crystal	symmetry	functional	enthalpy of formation [eV atom⁻¹]
In2GaAlO4	I-4	PBEsol	-1.71
Li2MgSnS4	I-4	MACE-MPA-0 (machine-learned potential)	-1.06
ZrScB4	P6/mmm	PET-OMAD-S (machine-learned potential)	-1.01
Zn3HgCd6S2Te8	P1	MACE-MPA-0 (machine-learned potential)	-0.48